DFT results

AgBr2Cs (Cmcm) by DFT-HSE06 => electronic permittivity 3.38, refractive index 1.84, birefringence 0.032, reflectance below the gap 0.087, electronic polarisability 13.9 Å³ per formula unit
GeOSe2Sr (P212121) by DFT-r2SCAN => electronic permittivity 4.61, ionic permittivity 5.44, refractive index 2.15, birefringence 0.180, reflectance below the gap 0.133, electronic polarisability 16.2 Å³ per formula unit
Sm3NS3 (Pnma) by DFT-r2SCAN => electronic permittivity 6.57, ionic permittivity 12.0, refractive index 2.56, birefringence 0.054, reflectance below the gap 0.192, electronic polarisability 24.3 Å³ per formula unit
GeHfSe3 (Pnma) by r2SCAN and r2SCAN+rVV10 => electronic permittivity 8.40, ionic permittivity 9.11, refractive index 2.90, birefringence 0.591, reflectance below the gap 0.237, electronic polarisability 22.1 Å³ per formula unit
collinsite (Ca2Mg(PO4)2·2H2O) by DFT-r2SCAN => electronic permittivity 2.72, ionic permittivity 5.39, refractive index 1.65, birefringence 0.042, reflectance below the gap 0.060, electronic polarisability 16.1 Å³ per formula unit; vs measured: refractive index 1.642 (collinsite, single crystal, at 589 nm, middle principal value, may contain some Fe)
C3H3MnNaO6 (P213) by DFT-HSE06 => electronic permittivity 2.11, refractive index 1.45, birefringence 0.000, reflectance below the gap 0.034, electronic polarisability 12.0 Å³ per formula unit
BaH8Mg2Os (P42/mmc) by DFT-HSE06 => electronic permittivity 4.14, refractive index 2.04, birefringence 0.087, reflectance below the gap 0.116, electronic polarisability 16.3 Å³ per formula unit
Bi2ClInS4 (C2/m) by DFT-HSE06 => electronic permittivity 8.67, refractive index 2.95, birefringence 0.267, reflectance below the gap 0.243, electronic polarisability 31.9 Å³ per formula unit
Cr2P4O13 (P21/c) by r2SCAN+U and HSE06 => electronic permittivity 2.88, ionic permittivity 3.16, refractive index 1.70, birefringence 0.034, reflectance below the gap 0.067, electronic polarisability 20.8 Å³ per formula unit
YAgSnS4 (Imma) by DFT-r2SCAN => electronic permittivity 7.58, ionic permittivity 6.50, refractive index 2.75, birefringence 0.052, reflectance below the gap 0.218, electronic polarisability 27.5 Å³ per formula unit
O8Ta2Te (C2/m) by DFT-r2SCAN (remark: has imaginary modes) => electronic permittivity 3.67, refractive index 1.92, birefringence 0.231, reflectance below the gap 0.099, electronic polarisability 18.1 Å³ per formula unit, highest polar longitudinal frequency 970 cm-1
INbSe (R3m) by DFT-HSE06 => electronic permittivity 7.86, refractive index 2.80, birefringence 0.086, reflectance below the gap 0.225, electronic polarisability 13.2 Å³ per formula unit
hexagonal perovskite Ba3MgO9Sb2 by DFT-HSE06 => electronic permittivity 3.57, refractive index 1.89, birefringence 0.030, reflectance below the gap 0.095, electronic polarisability 23.7 Å³ per formula unit
BeO4Zn3 (Pmn21) by DFT-HSE06 => electronic permittivity 3.55, refractive index 1.88, birefringence 0.021, reflectance below the gap 0.094, electronic polarisability 9.05 Å³ per formula unit
CaCsN3O6 (R3) by DFT-HSE06 => electronic permittivity 2.41, refractive index 1.55, birefringence 0.013, reflectance below the gap 0.047, electronic polarisability 12.9 Å³ per formula unit
rubidium 2-thiobarbiturate (C2/m) by DFT-r2SCAN => electronic permittivity 2.98, ionic permittivity 2.54, refractive index 1.73, birefringence 0.365, reflectance below the gap 0.071, electronic polarisability 16.0 Å³ per formula unit
Ag3C6CdN6Rb (P312) by DFT-HSE06 => electronic permittivity 2.65, refractive index 1.63, birefringence 0.068, reflectance below the gap 0.057, electronic polarisability 30.3 Å³ per formula unit
CaVSi2O7 (C2) by DFT-HSE06 => electronic permittivity 3.59, refractive index 1.89, birefringence 0.067, reflectance below the gap 0.095, electronic polarisability 13.6 Å³ per formula unit
AgCu3In4Te8 (P1) by r2SCAN and r2SCAN+rVV10 => electronic permittivity 11.4, ionic permittivity 2.26, refractive index 3.38, birefringence 0.045, reflectance below the gap 0.295, electronic polarisability 91.0 Å³ per formula unit
F10NaSb3 (P63) by DFT-HSE06 => electronic permittivity 2.46, refractive index 1.57, birefringence 0.090, reflectance below the gap 0.049, electronic polarisability 17.5 Å³ per formula unit
O2S3Sb2Sr2 (C2/m) by DFT-r2SCAN (remark: has imaginary modes) => electronic permittivity 7.85, refractive index 2.80, birefringence 1.193, reflectance below the gap 0.225, electronic polarisability 32.9 Å³ per formula unit, highest polar longitudinal frequency 661 cm-1
C4Fe3O12Sr (R3) by DFT-HSE06 => electronic permittivity 2.98, refractive index 1.73, birefringence 0.199, reflectance below the gap 0.071, electronic polarisability 20.7 Å³ per formula unit
La3Ga5SnO14 (P321) by DFT-r2SCAN (remark: has imaginary modes) => electronic permittivity 3.80, refractive index 1.95, birefringence 0.014, reflectance below the gap 0.104, electronic polarisability 35.3 Å³ per formula unit, highest polar longitudinal frequency 749 cm-1
AlGaSe4Zn (I-4) by DFT-HSE06 => electronic permittivity 5.92, refractive index 2.43, birefringence 0.029, reflectance below the gap 0.174, electronic polarisability 25.1 Å³ per formula unit